First-principles data

At the r²SCAN+rVV10 level, the (101) surface of tetragonal (P42/nmc) HfO2 (indexed on the primitive cell, with water at a chemical potential of -1.0 eV from a free molecule's energy at 0 K, lowest termination found) (remark: this method missed its lab check) shows a surface energy of 1.11 J/m².